Simulation summary

rhombohedral Y2Sc4InN7 (space group R3m)
functional: DFT-LDA
remark: doubtful: it includes the strain energy of another functional's geometry
formation energy: -1.88 eV per atom

monoclinic SnO2 (tin dioxide) (space group C2)
functional: DFT (PBE)
mean distance from the Sn site to its 4 nearest neighbours: 1.970 Å

Pb3Se2Te (space group C2/m), C2/m order
functional: DFT (r2SCAN)
energy relative to the C2/c order: -3.885 meV/atom

monoclinic Cu2InScO4 (space group P2/m)
functional: MACE-MPA-0 (machine-learned potential)
shear modulus (Hill average): 34.83 GPa
Young's modulus (Hill average): 95.25 GPa
Poisson's ratio (Hill average): 0.367
longitudinal speed of sound in a polycrystal: 5.604 km/s
transverse speed of sound in a polycrystal: 2.567 km/s
elastic Debye temperature: 359.2 K

hexagonal W4Mo3N7 (space group P-6m2), P-6m2 chemical order, 7% hetero-pairs
functional: revPBE
remark: doubtful: it includes the strain energy of another functional's geometry
energy relative to the P-6m2 order with 21% unlike pairs: 13.23 meV/atom

monoclinic HfZrNb2O8 (space group Pm), under uniaxial strain of +1.5% in the [001] direction, other dimensions fixed
functional: DFT (PBEsol)
energy relative to the unstrained cell: 1.678 meV/atom
uniaxial stress, positive in tension: 3.789 GPa

LuNi2B2C (space group I4/mmm), -0.5% biaxial strain in the (110) plane
functional: DFT (PBE)
lattice constant a: 3.474 Å
lattice constant c: 10.48 Å
density: 8.557 g/cm³
mean distance to the nearest neighbour: 1.844 Å
shortest distance from C to its first shell of neighbours: 1.490 Å
longest distance from C to its first shell of neighbours: 1.490 Å
measured: unstrained LuNi2B2C (I4/mmm): a = 3.463 Å (298 K)

cubic Sr2TiGeO6 (space group Fm-3m)
functional: DFT (PBEsol)
remark: without LO-TO splitting
highest zone-center phonon frequency: 810 cm⁻¹